{"compound": "SiHI3_ads → SiI3_ads + H_ads on silicon-terminated tetragonal MoSi2(112)", "method": "harmonic transition-state theory on optB88-vdW//rev-vdW-DF2", "remark": "the same calculation in rev-vdW-DF2 missed its lab check on barriers; further bonds break past the saddle", "log10 of the backward rate constant in s⁻¹ (300 °C, per site at unit coverages)": -0.2, "log10 of the reaction probability per collision from the gas (300 °C)": 0.0}
{"compound": "decomposition of surface-bound Si2H6 to surface-bound SiH3SiH2 and H on Mo(110) with 10.7 coadsorbed F atoms per nm²", "system": "1.12 nm² cell", "method": "harmonic transition-state theory on RPBE//rev-vdW-DF2", "remark": "the layer rearranges into a higher form than its reference, and a lower one may exist; the layer has a lower arrangement that the search missed", "log10 of the backward rate constant in s⁻¹ (300 °C, per site at unit coverages)": -8.3}
{"compound": "reaction Si2* → 2 Si* on Si-terminated C54-TiSi2(111)", "method": "harmonic transition-state theory on RPBE//rev-vdW-DF2", "remark": "the surface itself rearranges; the saddle has no imaginary mode on a rigid slab", "log10 of the backward rate constant in s⁻¹ (300 °C, per site at unit coverages)": 11.5}
{"compound": "the reaction CH3F* → CH3* + F* on Si-terminated NbSi2(10-12)", "method": "harmonic transition-state theory on RPBE//rev-vdW-DF2", "remark": "a structure isn't fully relaxed", "log10 of the backward rate constant in s⁻¹ (300 °C, per site at unit coverages)": -9.2, "log10 of the reaction probability per collision from the gas (300 °C)": -9.5}
{"compound": "reaction Rh(MeCp)(chd)* → Rh(cyclo[CH2CHCHCHCHCH])(MeCp)* + H* on Rh(111)", "system": "chd: 1,3-cyclohexadiene", "method": "harmonic transition-state theory on RPBE//rev-vdW-DF2", "log10 of the backward rate constant in s⁻¹ (300 °C, per site at unit coverages)": 1.0, "log10 of the reaction probability per collision from the gas (300 °C)": -13.4}
{"compound": "splitting of RuO(CH2CHCHCH2)* into co-products RuO* and CH2CHCHCH2* on the (10-15) face of ruthenium", "method": "harmonic transition-state theory on optB88-vdW//rev-vdW-DF2", "remark": "the same calculation in rev-vdW-DF2 missed its lab check on barriers; the path may not begin at the reactant's pose; no saddle, as the path falls straight to the products", "log10 of the backward rate constant in s⁻¹ (300 °C, per site at unit coverages)": 5.5}
{"compound": "Al(CH3)3* → Al(CH3)2* + CH3* on the Al/Sc-terminated Al3Sc(111) surface with 16.4 preadsorbed Al atoms/nm²", "system": "1.16 nm² cell", "method": "harmonic transition-state theory on RPBE//rev-vdW-DF2", "remark": "the surface itself rearranges; the layer rearranges into a lower form than its reference; an adsorbed state may be short-lived; only an estimate, as no saddle converged", "log10 of the backward rate constant in s⁻¹ (300 °C, per site at unit coverages)": 10.2}
{"compound": "the reaction Mo(NH)* → MoN* + H* on Mo/N-terminated β-Mo2N(001)", "method": "harmonic transition-state theory on optB88-vdW//rev-vdW-DF2", "remark": "the same calculation in rev-vdW-DF2 missed its lab check on barriers", "log10 of the backward rate constant in s⁻¹ (300 °C, per site at unit coverages)": 3.3}
{"compound": "reaction Ti(CH3)Cl3* + H* → TiCl3* + CH4* on Al-terminated γ-TiAl(110)", "method": "harmonic transition-state theory on RPBE//rev-vdW-DF2", "remark": "may include the slab's own magnetism; a much lower path may exist", "log10 of the backward rate constant in s⁻¹ (300 °C, per site at unit coverages)": -2.5}
{"compound": "reaction NiCp(NO)* → Ni(cyclo[CCHCHCHCH])(NO)* + H* on Ni(111)", "method": "harmonic transition-state theory on r²SCAN+rVV10//rev-vdW-DF2", "remark": "the same calculation in rev-vdW-DF2 missed its lab check on barriers; a ligand is bound by another atom than usual", "log10 of the backward rate constant in s⁻¹ (300 °C, per site at unit coverages)": 2.1}
{"compound": "elementary step CH3C(CH3)NC* → CH3C(CH2)NC* + H* on NiSi(111) (Ni/Si termination, Si precoverage 13.0 nm⁻²)", "system": "1.16 nm² cell", "method": "harmonic transition-state theory on r²SCAN+rVV10//rev-vdW-DF2", "remark": "the same calculation in rev-vdW-DF2 missed its lab check on clean surfaces' barriers; the surface itself rearranges", "log10 of the backward rate constant in s⁻¹ (300 °C, per site at unit coverages)": 3.9}
{"compound": "cyclo[C(CH)CCCHCH](ads) → CHC(C)CHCHC(ads) on the Si-terminated (111) surface of NiSi2", "method": "harmonic transition-state theory on r²SCAN+rVV10//rev-vdW-DF2", "remark": "the same calculation in rev-vdW-DF2 missed its lab check on barriers; the surface itself rearranges; the saddle has no imaginary mode on a rigid slab", "log10 of the backward rate constant in s⁻¹ (300 °C)": 3.8}
{"compound": "elementary step C2* → 2C* on silicon-terminated TaSi2(10-12)", "method": "harmonic transition-state theory on r²SCAN+rVV10//rev-vdW-DF2", "remark": "the same calculation in rev-vdW-DF2 missed its lab check on barriers; the surface itself rearranges; the saddle has no imaginary mode on a rigid slab", "log10 of the backward rate constant in s⁻¹ (300 °C, per site at unit coverages)": 5.8}
{"compound": "step in which adsorbed Al(CH3)2Cl and adsorbed CuCl react to give adsorbed Al(CH3)2Cl2 and adsorbed Cu on Al-terminated θ-CuAl2(001)", "method": "harmonic transition-state theory on optB88-vdW//rev-vdW-DF2", "remark": "the same calculation in rev-vdW-DF2 missed its lab check on barriers; the surface itself rearranges; further bonds break past the saddle", "log10 of the backward rate constant in s⁻¹ (300 °C, per site at unit coverages)": 6.9}
{"compound": "Al(CH3)2ClI* → Al(CH3)2I* + Cl* on the Al-terminated Al3Ti(110) surface", "method": "harmonic transition-state theory on rev-vdW-DF2", "remark": "this method missed its lab check on barriers; an adsorbate has partly split; a lower path, on which other bonds change too, may exist", "log10 of the backward rate constant in s⁻¹ (300 °C, per site at unit coverages)": 6.5}